1. CuAu-I ordered InGaAs2 (P-4m2), Ta on Ga's site, net spin 0 μB at charge +2 and 1 μB at charge +1: HSE06 + one-dimensional multiphonon theory (remark: other routes probably dominate; such values missed their lab check badly, and real capture can be far faster) direct multiphonon capture cross-section at 150 K (hole capture at charge +1) 8.7e-20 cm², direct multiphonon capture cross-section at 450 K (hole capture at charge +1) 8.3e-20 cm², direct multiphonon capture coefficient at 300 K (hole capture at charge +1) 1.6e-12 cm³/s, activation energy of the capture cross-section near 300 K (hole capture at charge +1) 0.00 eV